First-principles data

Meep, on r2SCAN+rVV10 run on hexagonal NiSc6Te2 in P-62m finished: wire-grid extinction ratio (ER) at λ = 365 nm = 24.8 dB, transmittance of the wire-grid polariser at a wavelength of 365 nm = 65 %
r2SCAN run on monoclinic TiHf5C6 in C2/m finished: ρ = 11.55 g/cm3, decomposition energy (negative if stable) = 29 meV atom⁻¹, cohesive energy E_c = 7.89 eV atom⁻¹, DOS at E_F = 0.12 per eV per atom